compound	symmetry	theory	cell volume per atom [Å³/atom]
Sc3AgS	Pnma	DFT (r2SCAN)	20.5
NaMgRhF6 (sodium magnesium rhodium fluoride)	P-31c, #163	DFT (r2SCAN)	12.7
Dy-Mn compound DyMn2	Fd-3m, #227	DFT (r2SCAN)	19.9
Na3Sc2TiTe6 (sodium scandium titanium telluride)	C2/m, #12	r2SCAN+rVV10	27.9